Calculated properties

Ni2 Pd1 Si8 Ti5 (Pm, monoclinic); GGA-PBEsol; mean bond length at the Pd site for 6-fold coordination 2.471 Å; mean bond length at the Ni site for 6-fold coordination 2.395 Å